When GeVF5 in No. 15 is calculated with r2SCAN with spin–orbit coupling, the magnetic anisotropy energy density is 0.047 MJ/m³ and the magnetic anisotropy ΔE is 0.029 meV per magnetic atom.